Calculated properties

- NbN on 2.5 nm HfO2 and 0.4 nm SiO2, cap plane with 3 Sc, oxygen plane with 2 N: VASP (PBE) threshold voltage 0.554 V, log10(J_G) -6.81 A/cm², areal carrier density in the channel 2.38 10¹²/cm², effective WF 4.75 eV
- CF3PH2/Si(100) (Ge–Ge dimer site, strain ε = +2%): PySCF (PBE-D3) non-dissociative binding energy 0.734 eV, activation energy for hydrogen transfer 0.425 eV, BE of the dissociated adsorbate 2.00 eV, energy released by dissociation (−ΔE_diss) 1.26 eV
- cubic PdAsP (space group P213): r²SCAN density 6.92 g/cm3, formation energy with respect to competing phases 47 meV atom⁻¹, crystal binding energy relative to isolated atoms 3.83 eV atom⁻¹, DOS at E_F 0.05 per eV per atom
- wurtzite CoO (space group P63mc): r2SCAN+U density 5.21 g/cm3, formation energy with respect to competing phases -89 meV atom⁻¹ [experiment: CoO (Fm-3m): density = 6.44 g/cm³ (single crystal, 298 K)]
- rhombohedral YBr3 (space group R-3): HSE calculated smallest direct band-gap energy E_g,dir 5.30 eV
- hexagonal BaMgSiO4 (space group P63): r²SCAN net magnetization 0.00 μB per atom
- Cu: the Cu(111) surface with 1 Cl, 2 O and 1 H added, structure b113ee: r²SCAN relative energy (starting structure = 0) -0.97 eV
- tetragonal Pd2CuAg5 (space group P4/mmm): r²SCAN bulk modulus K 123 GPa
- rhombohedral NiHf2Te2 (space group R3m): r2SCAN+rVV10 formation enthalpy -0.44 eV atom⁻¹
- trigonal CsTa3Se6 (space group P31m): GGA-PBE net magnetization 0.00 μB per atom
- cubic Hg3Te2Br2 (space group I213): r²SCAN net magnetization 0.00 μB per atom
- vacancy-ordered double perovskite Cs2SnCl6 (space group Fm-3m), (111) surface: r2SCAN+rVV10 ionization energy 7.11 eV
- hexagonal La2Ni2I (space group P63/mmc): r2SCAN+rVV10, with faces that a learned potential relaxed and DFT didn't E_form of a 5 nm particle from MLFF-relaxed slabs not re-relaxed in DFT -0.591 eV atom⁻¹
- HfO2: monoclinic HfO2 with 2 N and 1 O added, structure f4d09e: our DFT code (PBEsol) relative energy (starting structure = 0) -3.23 eV
- monoclinic LuY2Pt (space group P21/c): r²SCAN density 8.41 g/cm3, formation energy with respect to competing phases 20 meV atom⁻¹, crystal binding energy relative to isolated atoms 5.33 eV atom⁻¹, DOS at E_F 0.91 per eV per atom
- rhombohedral CuNF(10-11) surface (space group R-3m): r2SCAN+D4 surface energy per unit area 0.20 J/m²
- PbFCl-type CaHCl (space group P4/nmm), face: (0 0 1): r²SCAN relative area of the {001} form in the equilibrium morphology 66 %
- orthorhombic Gd2Ru2Al (space group Cmce): r²SCAN formation enthalpy -0.45 eV atom⁻¹
- GaP with 5% AlP, doped with 10^16.6 cm⁻³ Be, grown at 720 °C with anion share 0.9: VASP (PBEsol) log10 of the hole concentration in cm⁻³ 16.59, log10 of the compensating charge density in cm⁻³ 13.86, common logarithm of the solubility per cubic centimeter 19.19, thermodynamic supersaturation -0.836 eV
- Si: the Si(001) surface with 2 C and 1 O added, structure 813bdd: r²SCAN relative energy (starting structure = 0) -1.17 eV
- pyrite-type PtP2: r²SCAN net magnetization 0.00 μB per atom
- cubic NiCuAl2 (space group Fm-3m): r²SCAN density 5.97 g/cm3, formation energy with respect to competing phases 24 meV atom⁻¹, crystal binding energy relative to isolated atoms 4.40 eV atom⁻¹, DOS at E_F 0.22 per eV per atom
- orthorhombic AlOCl (space group Pmmn): HSE calculated band gap E_g 7.42 eV
- tetragonal Tl4SiO4 (space group I-4): r²SCAN calculated band gap E_g 2.53 eV